Calculated properties

Crystal; Symmetry; Functional; Result
CaBe(CO3)2; C222_1; DFT-HSE06; calculated E_g (direct) 7.33 eV
Cs2NaCoCl6; Fm-3m; DFT-PBE; net magnetization 0.00 μB/atom
LiMnAs; P4/nmm; a test of r2SCAN's magnetic order (no splitting calculated); average altermagnetic spin splitting (HSE06) 0.000 eV
FeCrO4; Cmmm; r2SCAN+U; incompressibility 209 GPa
PdICl; Pca2_1; r2SCAN with spin-orbit coupling; r2SCAN VBM valley splitting 0.000 meV
Cs2Te; Cmcm; DFT-r2SCAN; volume per atom 56.0 A^3/atom
ScNiAs; R3m; DFT-HSE06; electronic band gap at the HSE06 level 0.00 eV
La3W2N7; Fmm2; DFT-r2SCAN; net magnetization 0.00 μB/atom
FePS3; C2/m; DFT-r2SCAN; E_f -0.41 eV per atom
WBI2Cl4; Pmma; r2SCAN+U+rVV10; calculated bandgap 2.93 eV
Ni3In2O6; C2/m; r2SCAN+U; "largest local moment 1.69 μ_B; saturation magnetization 0.00 T; ferromagnetic stabilization energy relative to the lowest competing magnetic order -43 meV per magnetic atom"
Ti3Fe4Ge; I41/amd; DFT-PBE; E_f -0.44 eV per atom